First-principles data

The ligand transfer F* + Al(NMe2)3 → NMe2* + AlF(NMe2)2, which hands NMe2 to the added Al atom (originally bonded to 5 F) on (01-12) face of α-AlF<sub>3</sub> after addition of one AlF<sub>3</sub> formula unit (1.92 nm² surface cell) was studied in RPBE//r2SCAN+rVV10 (remark: not checked against measurements; the product has a lower form), where its reaction energy (from the separated reactants to the separated products) equals -0.09 eV.
The reaction C=C + NH3 → C(NH2)-CH of one molecule with one C=C bond in hydrogenated amorphous carbon (a-C:H, 36 at.% H, C<sub>96</sub>H<sub>54</sub> cell) (at one 1.35 Å bond picked as typical, with the attacked C bonded to 3 C, and the double bond's other C to 1 H and 2 C at angles of 120° and 124° to the bond) was studied in r2SCAN+rVV10 (remark: this method missed its lab check on reaction energies; the glass is a bond-switching model), where its reaction energy (from the free gas and the empty glass, negative if favourable) equals 0.73 eV.
The etch step (*Cl)2(*O)2(*OH)InCl → the surface without it + InCl3(g) (InCl3 leaving; once the site has reacted with 3 HCl) on bare (111) surface of cubic bixbyite In<sub>2</sub>O<sub>3</sub> (1.78 nm² surface cell) was studied in rev-vdW-DF2//r2SCAN+rVV10 (remark: not checked against measurements; other bonds change too), where its reaction energy (to the separated products) equals 2.31 eV and its desorption energy of the gaseous product equals 2.34 eV.
Within rev-vdW-DF2//r2SCAN+rVV10, the reaction Si2Cl6(g) → SiCl3* + SiCl3* (dissociative adsorption; SiCl3 goes to the Si rest atom and SiCl3 to the Si adatom) at an adatom and the nearest rest atom (bare Si and bare Si) on clean adatom-covered Si(111)-(2×2) surface (1.54 nm² surface cell) (remark: not checked against measurements) is found to have a reaction energy (from the separated reactants to the product) of -2.37 eV.
RuH(PF<sub>3</sub>)<sub>4</sub>* → Ru(PF<sub>3</sub>)<sub>4</sub>* + H* on Al/Ru-terminated RuAl(110) was studied in rev-vdW-DF2 (remark: this method puts whole depositions too far uphill), where its reaction energy (each species adsorbed separately) equals -0.45 eV.
Within rev-vdW-DF2, the surface reaction Si<sub>3</sub>H<sub>8</sub>_ad → SiH<sub>3</sub>SiHSiH<sub>3</sub>_ad + H_ad on Si-terminated CoSi<sub>2</sub>(111) in the presence of 9.0 coadsorbed Cl per nm² (surface cell area 1.12 nm²) (remark: not checked against measurements; the surface itself rearranges; the layer rearranges into a higher form than its reference, and a lower one may exist; may include a further rebuilding of the surface) is found to have a reaction energy (each species adsorbed separately) of 0.99 eV.
the Al(CH<sub>3</sub>)<sub>3</sub>* → Al(CH<sub>3</sub>)<sub>2</sub>* + CH<sub>3</sub>* step on a mixed Al/Ni-terminated NiAl(110) slab carrying 3.2 co-adsorbed CH<sub>2</sub>CHCH<sub>2</sub> per nm² (surface cell area 0.94 nm²) was studied in RPBE//rev-vdW-DF2 (remark: this method puts whole depositions too far uphill), where its reaction energy (each species adsorbed separately) equals -0.25 eV.
Within r2SCAN+rVV10//rev-vdW-DF2, the reaction Rh(cod)(Cp)* + O* → Rh(cod)* + cyclo[CH(O)CHCHCHCH]* on Rh(100) (cod: 1,5-cyclooctadiene) (remark: this method puts whole depositions too far uphill) is found to have a reaction energy (each species adsorbed separately) of -1.83 eV.
The etch step *Al + *NH2 + HCl(g) → *Al-Cl + NH3(g) (HCl turning NH2 into NH3; once the site has reacted with 1 HCl) on NH<sub>2</sub>/H-terminated AlN(10-10) (one NH<sub>2</sub> per surface Al, one H per surface N) (0.93 nm² surface cell) was studied in HSE06-D3(BJ)//r2SCAN+rVV10 (remark: not checked against measurements; includes the relief of any strain from the step before), where its reaction energy (from the separated reactants to the separated products) equals 0.65 eV and its reaction energy (from the separated reactants to the adsorbed products, before desorption) equals 2.67 eV.
Within r2SCAN+rVV10//rev-vdW-DF2, the reaction Al(Me-amd)(CH3)* → Al(Me-amd)* + CH3* on Cu(111) (Me-amd: N,N'-dimethylacetamidinate) (remark: this method puts whole depositions too far uphill) is found to have a reaction energy (each species adsorbed separately) of 0.52 eV.
cyclo[CCCH<sub>2</sub>CHCHCHCHCH]* → cyclo[CCCH<sub>2</sub>CCHCHCHCH]* + H* on Al/Cu-terminated θ-CuAl<sub>2</sub>(101) was studied in optB88-vdW//rev-vdW-DF2 (remark: not checked against measurements), where its reaction energy (each species adsorbed separately) equals 0.88 eV.
Within r2SCAN+rVV10//rev-vdW-DF2, the reaction Si2H6* → 2 SiH3* on Si-terminated IrSi(011) (axes b < a < c) precovered with 8.9 Cl per nm² (surface cell area 1.57 nm²) (remark: not checked against measurements) is found to have a reaction energy (each species adsorbed separately) of -2.74 eV.
Within optB88-vdW//rev-vdW-DF2, the reaction HCOOH* → CHOH* + O* on Ir(111) precovered with 1.9 (Cp) per nm² (1.61 nm² cell) (remark: not checked against measurements; the layer has a lower arrangement that the search missed) is found to have a reaction energy (each species adsorbed separately) of 0.18 eV.
the surface reaction Ni(CH<sub>2</sub>CHCH<sub>2</sub>)<sub>2</sub>(ads) + H(ads) → Ni(CH<sub>2</sub>CHCH<sub>2</sub>)(ads) + CH<sub>3</sub>CHCH<sub>2</sub>(ads) on Ni-terminated δ-Ni<sub>2</sub>Si(100) in the b < a < c setting was studied in r2SCAN+rVV10//rev-vdW-DF2 (remark: this method puts whole depositions too far uphill), where its reaction energy (each species adsorbed separately) equals -0.59 eV.
The reaction Si-CH3 + CH3OH → Si-OCH3 + CH4 of one molecule with one Si-CH3 bond in organosilicate glass (SiCOH) with CH3/Si = 1/3 (Si<sub>30</sub>C<sub>10</sub>O<sub>55</sub>H<sub>30</sub> model) (for one representative 1.84 Å Si–C bond, attacked Si coordinated by 3 O and 1 C, leaving C by 3 H and 1 Si, at 109°, 111° and 112° to the breaking bond) was studied in rev-vdW-DF2 on r2SCAN+rVV10 geometries (remark: the same calculation in r2SCAN+rVV10 missed its lab check on reaction energies; the glass is a bond-switching model), where its reaction energy (from the free gas and the empty glass, with the by-product removed to the gas, negative if favourable) equals -1.17 eV.
Within r2SCAN+rVV10//rev-vdW-DF2, the surface reaction SiH<sub>3</sub>CH<sub>3</sub>* → SiH<sub>2</sub>CH<sub>3</sub>* + H* over PtSi(011), Si-terminated, axes b < a < c, with a preadsorbed Si density of 15.8 per nm² (surface cell area 1.58 nm²) (remark: not checked against measurements; the surface itself rearranges; the layer rearranges into a lower form than its reference; an adsorbed state may be short-lived; the search may have missed a lower arrangement of the layer) is found to have a reaction energy (each species adsorbed separately) of -1.23 eV.
Within r2SCAN+rVV10//rev-vdW-DF2, the dissociation of adsorbed SiH<sub>2</sub>CH<sub>3</sub> into adsorbed CH<sub>3</sub> and SiH<sub>2</sub> on Ni/Si-terminated NiSi(010) (lattice parameters b < a < c) (remark: not checked against measurements; a bond is so stretched that an adsorbate may be little more than its pieces) is found to have a reaction energy (each species adsorbed separately) of -0.58 eV.
The etch step (*C)2(*CH)CH → the surface without it + CH2(g) (CH2 leaving, with its neighbour's H) on diamond(100)-(2×1), with one H on each dimer atom (1.01 nm² cell) was studied in rev-vdW-DF2//r2SCAN+rVV10 (remark: not checked against measurements), where its reaction energy (to the separated products, at the best site found) equals 10.60 eV.
Within RPBE//rev-vdW-DF2, the reaction Ti(N(CH3)2)2Cl2* + H* → Ti(N(CH3)2)Cl2* + HN(CH3)2* on Si/Ti-terminated C54-TiSi2(131) (axes a < b < c) (remark: this method puts whole depositions too far uphill) is found to have a reaction energy (each species adsorbed separately) of -1.63 eV.
Cp ligand loss, Al(CH<sub>3</sub>CH(CH<sub>2</sub>)CH<sub>3</sub>)2(C5H5)(ads) → Al(CH<sub>3</sub>CH(CH<sub>2</sub>)CH<sub>3</sub>)2(ads) + C5H5(ads), on the Al-terminated Ni<sub>2</sub>Al<sub>3</sub>(10-11) surface was studied in RPBE//rev-vdW-DF2 (remark: this method puts whole depositions too far uphill; an adsorbate's ring lies on the surface, and has nearly left its metal), where its reaction energy (each species adsorbed separately) equals -0.79 eV.
Within r2SCAN+rVV10, the etch step *RuO2Cl + *Cl → RuO2Cl2(g) (the Ru is an adatom, and takes Cl from the terrace) on Ru(10-10) with 6.5 Cl per nm² on its terrace (0.92 nm² cell) (remark: not checked against measurements; r2SCAN+rVV10's magnetism here may be an artefact) is found to have a reaction energy (to the separated products) of 6.17 eV, a reaction energy (to the adsorbed product in its lowest form found) of 0.07 eV and a desorption energy of the gaseous product (from its lowest adsorbed form found) of 6.10 eV.
Within PBE0-D3(BJ) on r2SCAN+rVV10 geometries, the reaction Si-C + CH3OH → Si-OCH3 + H-C of one molecule with one Si-C bond in amorphous organosilicate dielectric (SiCOH) with a CH<sub>2</sub> bridge fraction of 0.25 (model composition Si<sub>32</sub>C<sub>16</sub>O<sub>48</sub>H<sub>32</sub>) (lowest value found among bonds of this type) (remark: the same calculation in r2SCAN+rVV10 missed its lab check on reaction energies; the glass is a bond-switching model) is found to have a reaction energy (from the free gas and the empty glass, negative if favourable) of -1.28 eV.
Within RPBE//r2SCAN+rVV10, the reaction WF6 → WF5* + F* (dissociative adsorption) on bare siloxane-terminated α-quartz SiO<sub>2</sub>(0001) (1.44 nm² supercell) (remark: not checked against measurements; another bond may react more easily; may be largely strain) is found to have a reaction energy (from the separated reactants to the product) of 3.36 eV.
Within RPBE//rev-vdW-DF2, the reaction Pt(acac)* + O* → Pt(CH3C(O)CHC(CH2)O)* + OH* on Pt(111) (acac: acetylacetonate) (remark: this method puts whole depositions too far uphill) is found to have a reaction energy (each species adsorbed separately) of 0.66 eV.
Within r2SCAN+rVV10, the reaction Si-N + HBr → Si-Br + H-N of one molecule with one Si-N bond in Si<sub>4</sub>O<sub>5</sub>N<sub>2</sub> in the amorphous state (avg. over 3 typical bond sites) (remark: this method missed its lab check on reaction energies; a learned potential made the glass; many such bonds gave no path; at some sites the attacked bond doesn't fully break) is found to have a reaction energy (from the free gas and the empty glass, negative if favourable) of 1.26 eV.
Within optB88-vdW//rev-vdW-DF2, hydrogen transfer from adsorbed SiHBr to the Si-terminated HfSi(210) surface (b < c < a setting) to form adsorbed SiBr (remark: not checked against measurements) is found to have a reaction energy (each species adsorbed separately) of 0.20 eV.
The etch step *NiBr + *Br → NiBr2(g) (the Ni is an adatom, and takes Br from the terrace) on Ni(111) with 1.2 Br per nm² on its terrace (0.83 nm² cell) was studied in rev-vdW-DF2//r2SCAN+rVV10 (remark: not checked against measurements), where its reaction energy (to the adsorbed products, before desorption) equals -0.15 eV.
the reaction HI* → H* + I* on Mo(110) precovered with 2.9 (CH3)3CN per nm² (1.75 nm² cell) was studied in r2SCAN+rVV10//rev-vdW-DF2 (remark: not checked against measurements), where its reaction energy (each species adsorbed separately) equals -2.87 eV.
Within rev-vdW-DF2, the reaction Mo((CH3)3CN)2(NH2)* → Mo((CH3)3CN)(NH2)* + (CH3)3CN* on Mo/N-terminated β-Mo2N(001) (remark: this method puts whole depositions too far uphill; the program warned about an electronic state) is found to have a reaction energy (each species adsorbed separately) of -0.13 eV.
Within rev-vdW-DF2, SiF<sub>2</sub>I<sub>2</sub>* → SiF<sub>2</sub>I* + I* on Si/Ti-terminated Ti<sub>5</sub>Si<sub>3</sub>(0001) (remark: not checked against measurements; the program warned about an electronic state; an adsorbate has partly split) is found to have a reaction energy (each species adsorbed separately) of -1.88 eV.
Within r2SCAN+rVV10, the reaction C2H5* → H* + C2H4(g) (β-hydride elimination; the group's β H atom goes to a surface Sb atom that is three or more bonds from its site) at two bonded surface atoms (Ga-C2H5 and bare Sb) on otherwise clean GaSb(110) (1.58 nm² cell) (remark: not checked against measurements) is found to have a reaction energy (to the separated products) of 2.10 eV, a reaction energy (to the separated products, at the best site found) of 1.51 eV, a reaction energy (to the adsorbed products, before desorption) of 1.75 eV and a desorption energy of the gaseous product of 0.35 eV.
Within r2SCAN+rVV10//rev-vdW-DF2, the reaction Sc(Me-amd)(Cp)* → Sc(Cp)* + Me-amd* on Sc/Si-terminated ScSi(010) (axes c < a < b) (Me-amd: N,N'-dimethylacetamidinate) (remark: this method puts whole depositions too far uphill) is found to have a reaction energy (each species adsorbed separately) of 1.28 eV.